First-principles data

compound, space group, functional, remark, mixing enthalpy with respect to I-42d MgSiAs2 and I-42d MgHfAs2 [meV per atom]
Mg2HfSiAs4, "I-4, tetragonal", AM05, doubtful: it includes the strain energy of another functional's geometry, 33.93